Si<sub>0.5</sub>Ge<sub>0.5</sub>(100) (2×1) reconstruction with one H on each atom of the dimers, etch step (*Ge)2(*SiH)GeH + H2O2(g) → (*Ge)(*SiH)GeH(OH) + *Ge(OH) (H2O2 breaking the Ge-Ge back bond), 1.22 nm² cell | rev-vdW-DF2//r²SCAN+rVV10 (remark: not checked against measurements; one random arrangement of the alloy; other bonds change too) | reaction energy (from the separated reactants to the product) -2.63 eV
elementary step SiHOC(CH<sub>3</sub>)(CHC(CH<sub>3</sub>)(O))* → SiOC(CH<sub>3</sub>)(CHC(CH<sub>3</sub>)(O))* + H* over the Rh(211) slab | rev-vdW-DF2 (remark: not checked against measurements; a bond is so stretched that an adsorbate may be little more than its pieces) | reaction energy (each species adsorbed separately) -1.11 eV
the reaction NH2* + O* → NH* + OH* on Ru/Si-terminated CsCl-type RuSi(110) | r²SCAN+rVV10//rev-vdW-DF2 (remark: not checked against measurements) | reaction energy (each species adsorbed separately) 0.10 eV
surface reaction HN(CH<sub>3</sub>)<sub>2</sub>_ads → N(CH<sub>3</sub>)<sub>2</sub>_ads + H_ads on RhAl(110), Al/Rh termination | r²SCAN+rVV10//rev-vdW-DF2 (remark: not checked against measurements) | reaction energy (each species adsorbed separately) -0.02 eV
H-capped germanium (100)-(2×1) surface, one H on each atom of the dimers, reaction Ge-H* + SiH2Cl2 → Ge-SiH2Cl* + HCl, 1.28 nm² cell | rev-vdW-DF2//r²SCAN+rVV10 (remark: not checked against measurements) | reaction energy (from the separated reactants to the adsorbed products) 0.25 eV | reaction energy (from the separated reactants to the separated products) 0.45 eV | desorption energy of the gaseous product 0.19 eV
amorphous SiO2 with 4.1 OH per nm², reaction O-H* + Si2H6 → O-SiH2(SiH3)* + H2, 1.45 nm² cell | optB88-vdW//r²SCAN+rVV10 (remark: not checked against measurements; one patch of a glass that a learned potential made; the slab has a lower form) | reaction energy (from the separated reactants to the adsorbed products) -1.28 eV | reaction energy (from the separated reactants to the separated products) -1.22 eV | desorption energy of the gaseous product 0.06 eV
reaction Ti(N(CH3)2)2Cl2* → Ti(CH3NCH2)(N(CH3)2)Cl2* + H* on N/Ti-terminated TiN(100) | rev-vdW-DF2 (remark: this method puts whole depositions too far uphill) | reaction energy (each species adsorbed separately) 1.10 eV
MoO(OH)Br<sub>2</sub>* → MoO<sub>2</sub>Br<sub>2</sub>* + H* on Mo(111) | RPBE//rev-vdW-DF2 (remark: this method puts whole depositions too far uphill) | reaction energy (each species adsorbed separately) -0.94 eV
dissociation of adsorbed CHNH into adsorbed CH and NH on the Si-terminated (112) surface of tetragonal MoSi<sub>2</sub> | RPBE//rev-vdW-DF2 (remark: not checked against measurements; the surface itself rearranges) | reaction energy (each species adsorbed separately) -1.15 eV
amorphous WO3 with 4.1 OH per nm² (a model of tungsten's native oxide), reaction BuSH → SBu* + H* (by S-H scission; BuSH = butanethiol), 1.46 nm² cell | HSE06-D3(BJ)//r²SCAN+rVV10 (remark: not checked against measurements; one patch of a glass that a learned potential made) | reaction energy (from the separated reactants to the adsorbed products) -0.40 eV
a-SiOₓ (x = 1.75, Si<sub>40</sub>O<sub>70</sub> model), reaction Si-O + NH3 → Si-NH2 + H-O of one molecule with one Si-O bond, at one 1.63 Å bond picked for a low transition state, with the attacked Si bonded to 4 O, and the leaving O to 2 Si at an angle of 140° to the bond | r²SCAN+rVV10 (remark: this method missed its lab check on reaction energies; the glass is a bond-switching model) | reaction energy (from the free gas and the empty glass, negative if favourable) -0.03 eV
CH<sub>2</sub>CCC(ads) → CH<sub>2</sub>C(ads) + C2(ads) on Ru(10-15) | r²SCAN+rVV10//rev-vdW-DF2 (remark: not checked against measurements) | reaction energy (each species adsorbed separately) -0.98 eV
surface reaction cyclo[C(CH<sub>2</sub>CH<sub>3</sub>)(SiI)CHCHCHCH](ads) → cyclo[C(CH<sub>2</sub>CH<sub>3</sub>)(Si)CHCHCHCH](ads) + I(ads) on NiSi(111) with mixed Ni/Si termination | optB88-vdW//rev-vdW-DF2 (remark: not checked against measurements) | reaction energy (each species adsorbed separately) -0.62 eV
bare β-Si3N4(0001), reaction InMe3 → InMe2* + Me* (dissociative adsorption), 1.50 nm² cell | r²SCAN+rVV10 (remark: not checked against measurements; other bonds change too) | reaction energy (from the separated reactants to the product) -6.03 eV
the reaction SiH3OCH(CH3)2* → CH3CH(CH3)O* + SiH3* on Si-terminated C49-TiSi2(021) (axes a < c < b) | RPBE//rev-vdW-DF2 (remark: not checked against measurements) | reaction energy (each species adsorbed separately) -1.01 eV
amorphous SiN:H containing 20 at.% hydrogen (modeled as Si<sub>44</sub>N<sub>62</sub>H<sub>26</sub>), reaction Si-H + NH3 → Si-NH2 + H2 of one molecule with one Si-H bond, mean over 3 typical bonds | rev-vdW-DF2 on r²SCAN+rVV10 geometries (remark: the same calculation in r2SCAN+rVV10 missed its lab check on reaction energies; the glass is a bond-switching model; at some sites it includes a lasting rearrangement of the glass) | reaction energy (from the free gas and the empty glass, with the by-product removed to the gas, negative if favourable) -0.33 eV